Compound & Space group & Case & Functional & Remark & Result \\
\hline
ZrTiVSi3 & Amm2, orthorhombic & sheared by +2.25% between the [001] and [010] axes & PET-MAD-S 1.6 (machine-learned potential) & - & strain energy per atom 2.234 meV per atom; tangential stress 2.028 GPa \\
Mo2SSe3 & P-6m2 & -1.5% biaxial strain in the (0001) plane & PET-MAD-S 1.6+D3(BJ) (machine-learned potential) & - & strain energy per atom 5.859 meV per atom; mean biaxial stress (tension positive) -3.268 GPa \\
Na6PBi & P-6m2, hexagonal & (0001)-plane biaxial strain: +2.25%, cell clamped out of plane & DFT (PBEsol) & - & strain energy per atom 3.874 meV per atom; mean biaxial stress (tension positive) 1.193 GPa \\
gallium phosphide (GaP) & R-3m, rhombohedral & (11-20)-plane biaxial strain: +2% & DFT (PBE) & - & strain energy per atom 8.084 meV per atom; mean biaxial stress (tension positive) 3.135 GPa \\
NbVN2 & Pmma, orthorhombic & (010)-plane biaxial strain: +0.5% & MACE-MPA-0 (machine-learned potential) & - & strain energy per atom 0.744 meV per atom; mean biaxial stress (tension positive) 2.420 GPa \\
Cd2SSe & P4/mmm, tetragonal & (001)-plane biaxial strain: +1% & PET-MAD-S 1.6 (machine-learned potential) & - & strain energy per atom 1.701 meV per atom; mean biaxial stress (tension positive) 1.234 GPa \\
beta-sodium disulfide & P6_3/mmc, hexagonal & (11-20)-plane biaxial strain: -1.5% & PET-MAD-S 1.6 (machine-learned potential) & - & strain energy per atom 1.664 meV per atom; mean biaxial stress (tension positive) -0.851 GPa \\
ZrNbN2 & P-6m2, hexagonal & (0001)-plane biaxial strain: +0.5% & MACE-MPA-0 (machine-learned potential) & - & strain energy per atom 0.990 meV per atom; mean biaxial stress (tension positive) 2.769 GPa \\
HfZrCN & R3m, rhombohedral & (0001)-plane biaxial strain: -1% & PET-OMAD-S (machine-learned potential) & - & strain energy per atom 3.453 meV per atom; mean biaxial stress (tension positive) -4.644 GPa \\
InAlSb2 & Cm, monoclinic & (010)-plane biaxial strain: +1.5%, cell clamped out of plane & PET-MAD-S 1.6 (machine-learned potential) & - & strain energy per atom 4.817 meV per atom; mean biaxial stress (tension positive) 1.567 GPa \\
Ba3Si6N2O12 & P-3, trigonal & [1-100] axis strained by +2%, remaining dimensions unchanged & PET-MAD-S 1.6 (machine-learned potential) & - & strain energy per atom 2.719 meV per atom; axial stress under uniaxial loading (tensile positive) 3.097 GPa \\
PbCdSeTe & R3m & +1.6% uniaxial strain along [0001] & DFT (PBEsol) & - & strain energy per atom 0.985 meV per atom; axial stress under uniaxial loading (tensile positive) 0.725 GPa \\
Cd6S3Se2Te & P31m, trigonal & uniaxial [1-100] strain of +1.5% & PET-OMAD-S (machine-learned potential) & - & strain energy per atom 0.719 meV per atom; axial stress under uniaxial loading (tensile positive) 0.597 GPa \\
InGa3Al2N6 & P-4m2 & +1.5% biaxial strain in the (001) plane & DFT (PBE) & - & strain energy per atom 3.717 meV per atom; mean biaxial stress (tension positive) 3.253 GPa \\
cubic perovskite CsCaF3 & Pm-3m & +3% biaxial strain in the (001) plane, other dimensions held & PET-OMAD-S+D3(BJ) (machine-learned potential) & - & strain energy per atom 12.79 meV per atom; mean biaxial stress (tension positive) 3.547 GPa \\
FeB-type zirconium monosilicide & - & (010)-plane biaxial strain: -1.5% & PET-OMAD-S (machine-learned potential) & - & strain energy per atom 6.763 meV per atom; mean biaxial stress (tension positive) -4.326 GPa \\
FeNiB2 & Pmc2_1, orthorhombic & uniaxial [100] strain of -1.5% & SevenNet-l3i5 (machine-learned potential) & - & strain energy per atom 1.009 meV per atom; axial stress under uniaxial loading (tensile positive) -2.615 GPa \\
In3Ga5TeSe7 & Cm, monoclinic & (100)-plane biaxial strain: +2.4% & MACE-MPA-0+D3(BJ) (machine-learned potential) & - & strain energy per atom 8.790 meV per atom; mean biaxial stress (tension positive) 2.047 GPa \\
TiNbAl6 & C2/m, monoclinic & (100)-plane biaxial strain: +2%, cell clamped out of plane & MACE-MPA-0 (machine-learned potential) & - & strain energy per atom 12.97 meV per atom; mean biaxial stress (tension positive) 6.321 GPa \\
c-boron phosphide & - & uniaxial [111] strain of -1.5% & r2SCAN meta-GGA & - & strain energy per atom 3.583 meV per atom; axial stress under uniaxial loading (tensile positive) -6.623 GPa \\
BiPd & Cmc2_1, orthorhombic & (001)-plane biaxial strain: -0.5% & PET-OMAD-S (machine-learned potential) & - & strain energy per atom 0.367 meV per atom; mean biaxial stress (tension positive) -0.535 GPa \\
CrTiNbN3 & P-3m1, trigonal & [0001] axis strained by +3.6%, remaining dimensions unchanged & DFT (PBEsol) & doubtful & strain energy per atom 14.46 meV per atom \\
trigonal tellurium & - & sheared by +3% between the [1-100] and [0001] axes & optB88-vdW & - & strain energy per atom 3.924 meV per atom; tangential stress 1.160 GPa \\
FePt4Co3 & P-4m2 & +1.5% biaxial strain in the (001) plane, other dimensions held & EAM (force field) & - & strain energy per atom 9.057 meV per atom; mean biaxial stress (tension positive) 7.316 GPa \\